DFT results

formula	symmetry	case	functional	computed bandgap [eV]
Au4CuGa	Cmmm	(100) surface, 8.3 Å film	HISS+SOC	0.00